DFT results

Hf3O8Sn in P4/mmm, tetragonal was studied in MACE-MPA-0 (machine-learned potential), where its V/N equals 11 Å³/atom.

Within PET-OMat-S (machine-learned potential), C2TaV in I4_1/amd, tetragonal (+2% uniaxial strain along [100]) is found to have a V/N of 10 Å³/atom.

Al10MoNb in R-3, rhombohedral was studied in PET-OMAD-S (machine-learned potential), where its V/N equals 16 Å³/atom.

MoS5Zr in I4mm, tetragonal was studied in DFT-PBEsol, where its V/N equals 35 Å³/atom.